DFT results

formula; system; theory; remark; energy of the transition state relative to the neutral dangling bond alone and H2S in the gas [eV]
Si dangling bond (backed by one Ge, one O and one Si) near the interface of HfO2/SiO2 on Si0.5Ge0.5(001) strained to Si; 0.7 Å into the Si0.5Ge0.5 from interface 1, the upper (001) face of Si0.5Ge0.5 against SiO2, total charge 0, reaction: among the atoms of Si• + H2S, a step that breaks Ge-Si, Hf-S and S-H and forms Si-H and Si-S; HISS; "one path at one site in one model; a more direct path may be much lower; not checked against measurements"; 1.17